{"compound": "Ga16InOs6Sc6", "space_group": "Fm-3m", "method": "r²SCAN", "mass density [g/cm^3]": 8.98, "energy relative to competing phases [meV atom⁻¹]": 28, "atomisation energy per atom [eV per atom]": 4.64, "total density of states (TDOS) at E_F [per eV per atom]": 0.42}
{"compound": "MoC", "space_group": "Immm", "measured": "MoC (phase not stated): density 9.15 g/cm³ (298 K)", "method": "r²SCAN", "mass density [g/cm^3]": 8.56, "energy relative to competing phases [meV atom⁻¹]": 137, "atomisation energy per atom [eV per atom]": 6.64, "total density of states (TDOS) at E_F [per eV per atom]": 0.30}
{"compound": "Nd2Te3", "space_group": "Pnma", "measured": "density 7 g/cm³ (orthorhombic, 298 K)", "method": "r²SCAN", "mass density [g/cm^3]": 6.74, "energy relative to competing phases [meV atom⁻¹]": -58}
{"compound": "KSc3O5", "space_group": "Pnma", "method": "r²SCAN", "mass density [g/cm^3]": 3.40, "energy relative to competing phases [meV atom⁻¹]": 24, "atomisation energy per atom [eV per atom]": 6.48}
{"compound": "Sn2GeO6", "space_group": "P42/mnm", "method": "r²SCAN+rVV10", "mass density [g/cm^3]": 6.77, "energy relative to competing phases [meV atom⁻¹]": 27, "atomisation energy per atom [eV per atom]": 4.99}
{"compound": "SrBaNa2K2O4", "space_group": "P-3m1", "method": "r²SCAN", "mass density [g/cm^3]": 3.69, "energy relative to competing phases [meV atom⁻¹]": 89, "atomisation energy per atom [eV per atom]": 3.72}
{"compound": "Mo3NbB5", "space_group": "Cmcm", "method": "revTPSS", "mass density [g/cm^3]": 8.15, "total density of states (TDOS) at E_F [per eV per atom]": 0.31}
{"compound": "Si2P2H7", "space_group": "P-1", "method": "r²SCAN", "mass density [g/cm^3]": 1.21, "energy relative to competing phases [meV atom⁻¹]": 56, "atomisation energy per atom [eV per atom]": 2.97}
{"compound": "TlS", "space_group": "C2/c", "measured": "TlS (tetragonal, I4/mcm): density 7.61 g/cm³", "method": "r²SCAN+rVV10", "mass density [g/cm^3]": 7.22, "energy relative to competing phases [meV atom⁻¹]": 11, "atomisation energy per atom [eV per atom]": 3.03}
{"compound": "V7Ta8BiO40", "space_group": "Cm", "method": "r²SCANh", "mass density [g/cm^3]": 4.80}
{"compound": "Ga3Nb2Zr3C", "space_group": "P63/mcm", "method": "r²SCAN", "mass density [g/cm^3]": 7.40, "energy relative to competing phases [meV atom⁻¹]": -1, "atomisation energy per atom [eV per atom]": 5.81, "total density of states (TDOS) at E_F [per eV per atom]": 0.65}
{"compound": "CaYSi2Te6", "space_group": "R3", "method": "r²SCAN+rVV10", "mass density [g/cm^3]": 4.86, "energy relative to competing phases [meV atom⁻¹]": 86, "atomisation energy per atom [eV per atom]": 3.90, "total density of states (TDOS) at E_F [per eV per atom]": 0.70}
{"compound": "Ta7Al", "space_group": "Im-3m", "method": "r²SCAN", "mass density [g/cm^3]": 15.21, "energy relative to competing phases [meV atom⁻¹]": 57, "atomisation energy per atom [eV per atom]": 7.43, "total density of states (TDOS) at E_F [per eV per atom]": 0.96}
{"compound": "Au2NbTaTi2N2", "space_group": "P21/m", "method": "r²SCAN", "mass density [g/cm^3]": 11.72, "energy relative to competing phases [meV atom⁻¹]": 67, "atomisation energy per atom [eV per atom]": 5.99, "total density of states (TDOS) at E_F [per eV per atom]": 0.71}
{"compound": "Ta3GaC2", "space_group": "P63/mmc", "method": "r²SCAN", "mass density [g/cm^3]": 13.44, "energy relative to competing phases [meV atom⁻¹]": -7, "atomisation energy per atom [eV per atom]": 7.63, "total density of states (TDOS) at E_F [per eV per atom]": 0.08}
{"compound": "B1 InAs", "measured": "InAs (F-43m): cohesive energy 3.1 eV per atom (298 K); InAs (zincblende, F-43m): density 5.7 g/cm³ (298 K)", "method": "r²SCAN", "mass density [g/cm^3]": 6.86, "energy relative to competing phases [meV atom⁻¹]": 241, "atomisation energy per atom [eV per atom]": 2.78, "total density of states (TDOS) at E_F [per eV per atom]": 0.58}
{"compound": "Ba2Sr2ZnSc2HfO8Te2", "space_group": "I-4m2", "method": "r²SCAN", "mass density [g/cm^3]": 6.05, "energy relative to competing phases [meV atom⁻¹]": 28, "atomisation energy per atom [eV per atom]": 5.88}
{"compound": "TaMoS", "space_group": "P4/nmm", "method": "r²SCAN", "mass density [g/cm^3]": 9.73, "atomisation energy per atom [eV per atom]": 5.92, "total density of states (TDOS) at E_F [per eV per atom]": 0.603}
{"compound": "W2Mg3O10", "space_group": "C2/c", "method": "r²SCAN+U", "mass density [g/cm^3]": 5.91, "energy relative to competing phases [meV atom⁻¹]": 142}
{"compound": "Hg8Mg2SeS9", "space_group": "C2", "method": "r²SCAN+rVV10", "mass density [g/cm^3]": 7.37, "energy relative to competing phases [meV atom⁻¹]": 44, "atomisation energy per atom [eV per atom]": 2.49}
{"compound": "Ir2SnTe2S", "space_group": "Pm", "method": "r²SCAN+rVV10", "mass density [g/cm^3]": 10.27, "energy relative to competing phases [meV atom⁻¹]": 14, "atomisation energy per atom [eV per atom]": 4.84}
{"compound": "SnCuCsS3", "space_group": "Pm", "method": "r²SCAN+rVV10", "mass density [g/cm^3]": 4.25, "energy relative to competing phases [meV atom⁻¹]": 83, "atomisation energy per atom [eV per atom]": 3.64, "total density of states (TDOS) at E_F [per eV per atom]": 0.02}
{"compound": "Ag16Cd8Ge7RuS32", "space_group": "P1", "method": "r²SCANh", "mass density [g/cm^3]": 4.81, "energy relative to competing phases [meV atom⁻¹]": 34}
{"compound": "orthorhombic V2Mn3O8", "method": "r²SCAN+U", "mass density [g/cm^3]": 4.24, "energy relative to competing phases [meV atom⁻¹]": -18}
{"compound": "vaterite LuBO3", "space_group": "C2/c", "measured": "LuBO3 (phase not stated): density 6.9 g/cm³", "method": "r²SCAN", "mass density [g/cm^3]": 7.39, "energy relative to competing phases [meV atom⁻¹]": -45, "atomisation energy per atom [eV per atom]": 7.09}
{"compound": "AlNaTe2", "space_group": "Fdd2", "method": "r²SCAN+rVV10", "mass density [g/cm^3]": 4.02, "atomisation energy per atom [eV per atom]": 3.28}
{"compound": "AlNd4LiO8", "space_group": "Cmmm", "method": "r²SCAN", "mass density [g/cm^3]": 7.16, "energy relative to competing phases [meV atom⁻¹]": 7}
{"compound": "BaC2S2O6F6", "space_group": "C2/c", "method": "r²SCAN+rVV10", "mass density [g/cm^3]": 3.12, "energy relative to competing phases [meV atom⁻¹]": 118, "atomisation energy per atom [eV per atom]": 4.61}
{"compound": "In3Rh7", "space_group": "C2/m", "method": "r²SCAN", "mass density [g/cm^3]": 11.46, "energy relative to competing phases [meV atom⁻¹]": 92, "atomisation energy per atom [eV per atom]": 4.75, "total density of states (TDOS) at E_F [per eV per atom]": 0.98}
{"compound": "half-Heusler PtScSb", "method": "r²SCAN", "mass density [g/cm^3]": 9.38, "energy relative to competing phases [meV atom⁻¹]": -265, "atomisation energy per atom [eV per atom]": 5.39}
{"compound": "Dy5WB6O18", "space_group": "P-1", "method": "r²SCAN", "mass density [g/cm^3]": 6.48}
{"compound": "Bi3Nd2Ba2", "space_group": "R-3m", "method": "r²SCAN+rVV10", "mass density [g/cm^3]": 6.63, "energy relative to competing phases [meV atom⁻¹]": 131, "total density of states (TDOS) at E_F [per eV per atom]": 0.09}